DFT results

Crystal; Symmetry; Functional; Result
PtSe₂TaTe₂; P2/m, #10; PBE+D3(BJ); "volumetric mass density 9.241 g cm⁻³; avg. NN distance rNN 2.617 angstrom; length of lattice vector a 5.881 angstrom; b-axis lattice constant 3.714 angstrom; length of lattice vector c 6.493 angstrom; conventional unit-cell parameter β 90.28 °"
tungsten titanium vanadium oxide (WTi₂VO₈); C222, #21; SCAN; total magnetic moment per atom 0.23 μB/atom